First-principles data

Within HSE06 hybrid DFT, Ir3SiO8 (Immm) is found to have a density of states within about 0.4 eV of the Fermi level of 0.255 states/eV per atom.
Within MS-B86bl, GeIrF$_6$ (R$\bar{3}$) is found to have a density of states within about 0.4 eV of the Fermi level of 0.288 states/eV per atom.
C$_4$N$_5$Se$_3$ (P$\bar{1}$) (P = 4.5 GPa) was studied in optB88-vdW, where its density of states within about 0.4 eV of the Fermi level equals 0.157 states/eV per atom.
Within r2SCAN meta-GGA, Zr4Cu4Si3Ge (Pm) (on the lattice of Zr4Ir4Si3Ge) is found to have a density of states within about 0.4 eV of the Fermi level of 0.430 states/eV per atom.
Within DFT (PBEsol), SrMnNiGe$_2$ (strontium manganese nickel germanide) (F222) (atomic ordering with F222 symmetry) (remark: doubtful) is found to have a density of states within about 0.4 eV of the Fermi level of 0.666 states/eV per atom, a spin polarisation near the Fermi level of 1.51 %, a largest spin moment on one atom of 2.538 μB and an energy relative to the I-4m2 order of 7.314 meV/atom.
Within DFT-LDA, HfV$_2$SnS$_8$ (hafnium vanadium tin sulfide) (P2/m) (at the lattice parameters of TiV$_2$SnS$_8$) is found to have a density of states within about 0.4 eV of the Fermi level of 0.541 states/eV per atom, a spin polarisation near the Fermi level of 53.91 % and a largest spin moment on one atom of 1.006 μB.
Within r2SCAN meta-GGA, Hf2Si (Pnma) is found to have a density of states within about 0.4 eV of the Fermi level of 0.747 states/eV per atom, a shear modulus (Hill average) of 59.55 GPa, a Young's modulus (Hill average) of 156.3 GPa, an energy relative to the I4/mcm structure of 166.2 meV/atom, a Poisson's ratio (Hill average) of 0.312 and a longitudinal speed of sound in a polycrystal of 4.404 km/s.
Within HSE06 hybrid DFT, Pb2CdSnTe4 (Cccm) (+0.8% uniaxial strain along [100]) is found to have a density of states within about 0.4 eV of the Fermi level of 0.041 states/eV per atom.
C12H8N2Te4 (P-1) was studied in mBEEF, where its density of states within about 0.4 eV of the Fermi level equals 0.083 states/eV per atom.
AgAu5In4Sb4 (P-1) (at 3 GPa) was studied in r2SCAN meta-GGA, where its density of states within about 0.4 eV of the Fermi level equals 0.356 states/eV per atom.
Zr$_4$HfAlN$_6$ (zirconium hafnium aluminum nitride) (C2/m) (biaxial ε$_∥$ = +0.5%, (001) plane) was studied in r2SCAN meta-GGA, where its density of states within about 0.4 eV of the Fermi level equals 0.254 states/eV per atom, its energy relative to the unstrained cell equals 0.734 meV/atom and its mean in-plane stress, positive in tension equals 1.864 GPa.
BaAu2VSe4 (I222) (no spin) was studied in DFT-LDA, where its density of states within about 0.4 eV of the Fermi level equals 0.630 states/eV per atom.
Within rev-vdW-DF2, HfSi$_5$CGe$_5$ (P3m1) is found to have a density of states within about 0.4 eV of the Fermi level of 0.311 states/eV per atom.
NiTi (P-3) (+1% uniaxial strain along [0001]) was studied in r2SCAN meta-GGA, where its density of states within about 0.4 eV of the Fermi level equals 1.068 states/eV per atom, its energy relative to the unstrained cell equals 0.348 meV/atom and its uniaxial stress, positive in tension equals 0.891 GPa.
Within r2SCAN+SOC, TiNb$_2$Ru$_4$Al intermetallic (R3m) (R3m atomic arrangement with 50% mixed pairs) is found to have a density of states within about 0.4 eV of the Fermi level of 0.485 states/eV per atom.
Within DFT (PBEsol), Mo$_6$MnFeAl$_4$C$_4$ (Cm) (ε = +2.4% along [010], all other strain components zero) is found to have a density of states within about 0.4 eV of the Fermi level of 0.559 states/eV per atom, a spin polarisation near the Fermi level of -18.93 %, a largest spin moment on one atom of 1.601 μB, an energy relative to the unstrained cell of 7.390 meV/atom and a uniaxial stress, positive in tension of 7.708 GPa.
Within DFT (PBEsol), Cr$_5$B$_3$ (chromium boride) (I4/mcm) (biaxial ε$_∥$ = +0.75%, (001) plane) is found to have a density of states within about 0.4 eV of the Fermi level of 0.805 states/eV per atom, an energy relative to the unstrained cell of 1.924 meV/atom and a mean in-plane stress, positive in tension of 4.617 GPa.
TiCo$_6$Si$_5$ (titanium cobalt silicide) (Cmmm) (P = 6 GPa) was studied in HSE06 hybrid DFT, where its density of states within about 0.4 eV of the Fermi level equals 0.151 states/eV per atom, its spin polarisation near the Fermi level equals 98.49 % and its largest spin moment on one atom equals 1.210 μB.
Within DFT (PBEsol), InGaBi2 (R3m) (on the lattice of InGaSb2) is found to have a density of states within about 0.4 eV of the Fermi level of 0.116 states/eV per atom.
NbTaW$_4$CN$_5$ (Pm) was studied in r2SCAN meta-GGA, where its density of states within about 0.4 eV of the Fermi level equals 0.357 states/eV per atom.
Within DFT (PBEsol), Ca$_3$RuFe$_2$O$_9$ (calcium ruthenium iron oxide) (P4/mmm) is found to have a density of states within about 0.4 eV of the Fermi level of 0.401 states/eV per atom, a spin polarisation near the Fermi level of -18.18 % and a largest spin moment on one atom of 2.775 μB.
W$_4$BC (P2/c) (biaxial ε$_∥$ = +0.75%, (100) plane) was studied in DFT (PBEsol), where its density of states within about 0.4 eV of the Fermi level equals 0.436 states/eV per atom, its energy relative to the unstrained cell equals 2.137 meV/atom and its mean in-plane stress, positive in tension equals 3.790 GPa.
Within DFT-LDA, Sc$_2$CrAuC (scandium chromium gold carbide) (Cmmm) (++− spin pattern) is found to have a density of states within about 0.4 eV of the Fermi level of 0.798 states/eV per atom, a spin polarisation near the Fermi level of -5.55 % and a largest spin moment on one atom of 1.165 μB.
Within v2-sregTM, SnSi$_4$C (P3m1) is found to have a density of states within about 0.4 eV of the Fermi level of 0.212 states/eV per atom.
Within r2SCAN+rVV10, Zr2TiV6Mn3 (Immm) (+0.5% uniaxial strain along [001]) is found to have a density of states within about 0.4 eV of the Fermi level of 0.999 states/eV per atom.
La$_8$Sb$_3$As$_2$S$_3$ (C2/m) was studied in HSEsol+SOC, where its density of states within about 0.4 eV of the Fermi level equals 0.305 states/eV per atom.
Within rev-vdW-DF2, Ti$_2$Ta$_2$SSe$_7$ (P3m1) (at the lattice parameters of Hf$_2$Ta$_2$SSe$_7$) is found to have a density of states within about 0.4 eV of the Fermi level of 0.495 states/eV per atom.
Mo2C (Pnma) was studied in OFR2, where its density of states within about 0.4 eV of the Fermi level equals 0.524 states/eV per atom.
YNbSe$_4$ (yttrium niobium selenide) (C2/c) (biaxial ε$_∥$ = +1.5%, (100) plane) was studied in DFT (PBEsol), where its density of states within about 0.4 eV of the Fermi level equals 0.156 states/eV per atom, its energy relative to the unstrained cell equals 3.547 meV/atom and its mean in-plane stress, positive in tension equals 1.677 GPa.
Within DFT (PBEsol), Zr$_3$Ru$_4$Ge$_4$ (zirconium ruthenium germanide) (Immm) is found to have a density of states within about 0.4 eV of the Fermi level of 0.685 states/eV per atom.
Within BEEF-vdW, Pd$_8$SbP$_2$ (C2/m) (under biaxial strain of +1.5% in the (100) plane, other dimensions fixed) is found to have a density of states within about 0.4 eV of the Fermi level of 0.420 states/eV per atom.
Within DFT (PBEsol), Nb$_6$MoRu intermetallic (Cmmm) is found to have a density of states within about 0.4 eV of the Fermi level of 0.733 states/eV per atom and an energy relative to the I4/mmm order of 0.246 meV/atom.